Compound	Symmetry	Functional	Remark	Enthalpy of mixing ΔH_mix from the Pm end members Mn₃FeB₄ and Re₃FeB₄ [meV/atom]
monoclinic MnRe₂FeB₄	Pm	HSE06	doubtful	-34.46